PET-OMat-S (machine-learned potential) gives Fe6Co4NiPt in C2/m a lowest optical phonon frequency at Γ (imaginary shown as negative) of -87.70 cm-1. PBEsol gives Hg2Zn2Se3Te in Cm a lowest optical phonon frequency at Γ (imaginary shown as negative) of 22.42 cm-1.